DFT results

## Al7ScN8 [Cm, #8], Ru incorporated on the Sc sublattice (Ru_Sc), an ordered alloy, in the growth that favours it most, with chemical potentials relative to the elements of 0 eV for Ru and -3.33 eV for Sc
r2SCAN with HSE06 band edges results
remark: the host itself is unstable; the chemical potentials are unsure; an unsure finite-size correction; not checked against measurements
formation energy (charge +3, Fermi level at VBM): -1.89 eV
formation energy (charge -3, Fermi level at VBM): 16.94 eV
formation energy (charge -4, Fermi level at VBM): 23.14 eV

## molybdenite (molybdenum disulfide) [P6_3/mmc, #194], Si incorporated on the Mo sublattice (Si_Mo), in the growth that favours it most, with chemical potentials relative to the elements of -0.26 eV for Si and -0.98 eV for Mo
r2SCAN+rVV10 with HSE06 band edges results
remark: not checked against measurements
formation energy (charge 0, Fermi level at VBM): 3.51 eV
formation energy (charge -1, Fermi level at VBM): 3.97 eV
formation energy (charge -2, Fermi level at VBM): 4.79 eV
defect formation energy at mid-gap: 3.23 eV

## indium gallium zinc oxide [R3m, #160], Ce incorporated on the Ga sublattice (Ce_Ga), in the growth that favours it most, with chemical potentials relative to the elements of -5.03 eV for Ce and -0.8 eV for Ga
r2SCAN with HSE06 band edges results
remark: not checked against measurements
formation energy (charge +1, Fermi level at VBM): -0.79 eV
defect formation energy at mid-gap: 0.72 eV

## CuAu-I AlGaAs2, Ge incorporated on the As sublattice (Ge_As), an ordered alloy, in the growth that favours it most, with chemical potentials relative to the elements of 0 eV for Ge and -0.9 eV for As
r2SCAN with HSE06 band edges results
remark: not checked against measurements
formation energy (charge 0, Fermi level at VBM): 1.23 eV
formation energy (charge -1, Fermi level at VBM): 1.38 eV
defect formation energy at mid-gap: 0.46 eV

## monoclinic zirconia, Pt interstitial (Pt_i), in the growth that favours it most, with chemical potentials relative to the elements of 0 eV for Pt
r2SCAN with HSE06 band edges results
remark: a lower state may be missing; not checked against measurements
formation energy (charge +2, Fermi level at VBM): -1.67 eV
formation energy (charge +1, Fermi level at VBM): 2.14 eV
formation energy (charge 0, Fermi level at VBM): 4.88 eV
defect formation energy at mid-gap: 3.54 eV

## beta-silicon carbide, Ru incorporated on the C sublattice (Ru_C), in the growth that favours it most, with chemical potentials relative to the elements of -0.84 eV for Ru and -0.11 eV for C
r2SCAN with HSE06 band edges results
remark: not converged with the cell's size; not checked against measurements
formation energy (charge +2, Fermi level at VBM): 4.29 eV
formation energy (charge +1, Fermi level at VBM): 5.05 eV
formation energy (charge 0, Fermi level at VBM): 5.80 eV
formation energy (charge -1, Fermi level at VBM): 8.57 eV
defect formation energy at mid-gap: 5.80 eV

## zinc-blende aluminum antimonide, Sn incorporated on the Al sublattice (Sn_Al), in the growth that favours it most, with chemical potentials relative to the elements of -0.01 eV for Sn and -0.48 eV for Al
r2SCAN+rVV10 with HSE06 band edges results
remark: not checked against measurements
formation energy (charge +1, Fermi level at VBM): -0.48 eV
formation energy (charge -1, Fermi level at VBM): 2.62 eV
defect formation energy at mid-gap: 0.40 eV

## Ge4Se3S [P-1, #2], Cr interstitial (Cr_i), an ordered alloy, in the growth that favours it most, with chemical potentials relative to the elements of -1.76 eV for Cr
r2SCAN+rVV10 with HSE06 band edges results
remark: a lower state may be missing; the defect may not keep this charge in a larger cell; not checked against measurements
formation energy (charge +4, Fermi level at VBM): 2.43 eV